Calculated properties

We ran ωB97M-V with measured sublimation enthalpies on the reaction NiCp(NO)(g) + HCHO(g) → Ni(s) + 5/2 C2H2(g) + CO(g) + H2(g) + NO(g) (remark: this method missed its lab check) and found that its enthalpy change of the reaction at 298 K is 4.21 eV.
We ran ωB97M-V with measured sublimation enthalpies on the reaction WCl5(g) + 5/2 CH3OH(g) → W(s) + 5/2 HCHO(g) + 5 HCl(g) (remark: this method missed its lab check) and found that its enthalpy change of the reaction at 298 K is 2.24 eV.
We ran ωB97M(2) with measured sublimation enthalpies on the reaction MoCp2Cl2(g) + 10/3 O3(g) → Mo(s) + Cl2(g) + 10 CO(g) + 5 H2(g) (remark: the same calculation in ωB97M-V missed its lab check) and found that its enthalpy change of the reaction at 298 K is -16.78 eV.
When the reaction Cu(hfac)(cod)(g) + 11/6 [AlH(CH3)2]3(g) → CuAl2(s) + AlH2(hfac)(g) + 5/2 Al(CH3)3(g) + cod(g) + 7/2 CH4(g) (cod: 1,5-cyclooctadiene, hfac: hexafluoroacetylacetonate) is calculated with ωB97M-V with measured sublimation enthalpies and rev-vdW-DF2's formation energy of the solid (remark: this method missed its lab check), the enthalpy change of the reaction at 298 K is -1.30 eV.
We ran ωB97M-V with measured sublimation enthalpies on the reaction Cu(P(CH3)3)Cp(g) + 1/2 N2H4(g) → Cu(s) + CpH(g) + P(CH3)3(g) + 1/2 NHNH(g) (remark: this method missed its lab check) and found that its enthalpy change of the reaction at 298 K is 0.34 eV.
When the reaction Ru(CH2CHCHCH2)(PhEt)(g) + 4 CH3OH(g) → Ru(s) + 6 C2H4(g) + 4 HCHO(g) (PhEt: ethylbenzene) is calculated with ωB97M(2) with measured sublimation enthalpies (remark: the same calculation in ωB97M-V missed its lab check), the enthalpy change of the reaction at 298 K is 5.62 eV.
When the reaction 2 NiCp(NO)(g) + 3 Al(CH3)3(g) + 21/2 H2(g) → Ni2Al3(s) + 2 CpH(g) + 9 CH4(g) + 2 NH3(g) + 2 H2O(g) is calculated with CCSD(T) with measured sublimation enthalpies and rev-vdW-DF2's formation energy of the solid, the enthalpy change of the reaction at 298 K is -14.61 eV.
When the reaction Rh(CH2CHCHCH2)Cp(g) + 47/6 O3(g) → Rh(s) + 9 CO2(g) + 11/2 H2O(g) is calculated with CCSD(T) with measured sublimation enthalpies, the enthalpy change of the reaction at 298 K is -65.05 eV.
When the reaction Ir(CH2CHCH2)3(g) + 21/2 chd(g) → Ir(s) + 21/2 C6H6(g) + 9 CH4(g) (chd: 1,3-cyclohexadiene) is calculated with ωB97M-V with measured sublimation enthalpies (remark: this method missed its lab check), the enthalpy change of the reaction at 298 K is -12.43 eV.
When the reaction RuCp2(g) + 15/4 Al(CH3)3(g) → RuAl(s) + 11/4 AlCp(g) + 15/2 CH4(g) is calculated with ωB97M-V with measured sublimation enthalpies and rev-vdW-DF2's formation energy of the solid (remark: this method missed its lab check), the enthalpy change of the reaction at 298 K is -1.67 eV.
When MoBr4(g) + 3 SiH3CH3(g) → MoSi2(s) + SiBr4(g) + 3 H2(g) + 3 CH4(g) is calculated with ωB97M-V with measured sublimation enthalpies and rev-vdW-DF2's formation energy of the solid (remark: this method missed its lab check), the enthalpy change of the reaction at 298 K is -5.52 eV.
When the reaction Ni(tmeda)Cl2(g) + 5 SiH2Cl2(g) → NiSi(s) + tmeda(g) + 4 SiHCl3(g) + 3 H2(g) (tmeda: tetramethylethylenediamine) is calculated with ωB97M(2) with measured sublimation enthalpies and rev-vdW-DF2's formation energy of the solid (remark: the same calculation in ωB97M-V missed its lab check), the enthalpy change of the reaction at 298 K is -1.48 eV.
When the gas-to-solid reaction forming one NiSi2(s) from Ni(CH2CHCH2)2(g) and 4 SiH2I2(g), with 2 SiI4(g), 2 CH3CHCH2(g) and 3 H2(g) as by-products is calculated with ωB97M(2) with measured sublimation enthalpies and rev-vdW-DF2's formation energy of the solid (remark: the same calculation in ωB97M-V missed its lab check), the enthalpy change of the reaction at 298 K is -1.88 eV.
We ran CCSD(T) with measured sublimation enthalpies and rev-vdW-DF2's formation energy of the solid on the reaction Ti(N(CH3)2)2Cl2(g) + 4 Si2H6(g) → TiSi2(s) + 2 CH3NCH2(g) + 2 SiH3Cl(g) + 2 H2(g) + 4 SiH4(g) and found that its enthalpy change of the reaction at 298 K is 1.25 eV.
We ran ωB97M-V with measured sublimation enthalpies and rev-vdW-DF2's formation energy of the solid on the reaction Ti(N(CH3)2)3Cp(g) + 11 AlH(CH3)2(g) → TiAl(s) + 10 Al(CH3)3(g) + 3 HCN(g) + 7/2 H2(g) (remark: this method missed its lab check) and found that its enthalpy change of the reaction at 298 K is -2.05 eV.
When the reaction Pt(CH3)2(cod)(g) + CH3CH(CH3)OH(g) → Pt(s) + CH3C(CH3)O(g) + 5 C2H2(g) + 5 H2(g) (cod: 1,5-cyclooctadiene) is calculated with CCSD(T) with measured sublimation enthalpies, the enthalpy change of the reaction at 298 K is 11.21 eV.
When the reaction Sc(acac)3(g) + SiH2I2(g) → ScSi(s) + 9/2 C2H2(g) + 6 CO(g) + 7 H2(g) + 2 I(g) (acac: acetylacetonate) is calculated with ωB97M(2) with measured sublimation enthalpies and rev-vdW-DF2's formation energy of the solid (remark: the same calculation in ωB97M-V missed its lab check), the enthalpy change of the reaction at 298 K is 24.20 eV.
We ran ωB97M-V with measured sublimation enthalpies and rev-vdW-DF2's formation energy of the solid on the reaction 5 Ti(C6H6)2(g) + 3 SiCl4(g) + 6 H2(g) -> Ti5Si3(s) + 10 C6H6(g) + 12 HCl(g), per formula unit of Ti5Si3 (remark: this method missed its lab check) and found that its enthalpy change of the reaction at 298 K is -1.17 eV.
When the reaction Co(iPr-amd)2(g) + 3 SiH2I2(g) → CoSi2(s) + 2 HiPr-amd(g) + SiI2(g) + 4 HI(g) (HiPr-amd: N,N'-diisopropylacetamidine, iPr-amd: N,N'-diisopropylacetamidinate) is calculated with ωB97M(2) with measured sublimation enthalpies and rev-vdW-DF2's formation energy of the solid (remark: the same calculation in ωB97M-V missed its lab check), the enthalpy change of the reaction at 298 K is 1.34 eV.
We ran ωB97M(2) with measured sublimation enthalpies and rev-vdW-DF2's formation energy of the solid on the reaction Ni(Me-amd)2(g) + 2 Al(CH3)3(g) → NiAl(s) + Al(Me-amd)(CH3)2(g) + CH3NC(CH3)NCH2(g) + 1/2 H2(g) + 4 CH3(g) (Me-amd: N,N'-dimethylacetamidinate) (remark: the same calculation in ωB97M-V missed its lab check) and found that its enthalpy change of the reaction at 298 K is 5.18 eV.
We ran CCSD(T) with measured sublimation enthalpies and rev-vdW-DF2's formation energy of the solid on the reaction 5 MoCl4(g) + 32 SiHCl3(g) → Mo5Si3(s) + 29 SiCl4(g) + 16 H2(g) and found that its enthalpy change of the reaction at 298 K is -21.51 eV.
We ran ωB97M(2) with measured sublimation enthalpies and rev-vdW-DF2's formation energy of the solid on the reaction Pt(CH2CHCH2)2(g) + SiH3N(CH3)2(g) → PtSi(s) + 2 CH3CHCH2(g) + CH3NCH2(g) + H2(g) (remark: the same calculation in ωB97M-V missed its lab check) and found that its enthalpy change of the reaction at 298 K is -1.91 eV.
We ran ωB97M-V with measured sublimation enthalpies and rev-vdW-DF2's formation energy of the solid on the reaction 5 Al(CH3CH(CH2)CH3)3(g) + Ti(N(CH3)2)2Cl2(g) → Al3Ti(s) + 2 AlCl(g) + 15 CH3C(CH2)CH3(g) + 2 CH3NCH2(g) + 17/2 H2(g) (remark: this method missed its lab check) and found that its enthalpy change of the reaction at 298 K is 14.49 eV.
We ran CCSD(T) with measured sublimation enthalpies and rev-vdW-DF2's formation energy of the solid on the reaction 13/3 Al(CH3CH(CH2)CH3)3(g) + [RuCl2(CO)3]2(g) → Ru2Al3(s) + 4/3 AlCl3(g) + 13 CH3C(CH2)CH3(g) + 6 CO(g) + 13/2 H2(g) and found that its enthalpy change of the reaction at 298 K is 4.85 eV.